Q: What does r2SCAN+SOC give for phosphorus-site boron (next to 2 Sc and 4 Zr) in ScZrP2 (P4/mmm) (substitution level 1/16)?
A: The electronic density of states near the Fermi level (within about 0.4 eV) is 0.286 states/eV per atom.

Q: What does HISS give for a neutral zirconium-on-indium antisite defect (site 1 of 2) in Zr3In (P63/mmc) (32-atom supercell) (remark: doubtful: the average over energy may be far from the value at the Fermi level itself, and can even change the other way)?
A: The electronic density of states near the Fermi level (within about 0.4 eV) is 0.724 states/eV per atom.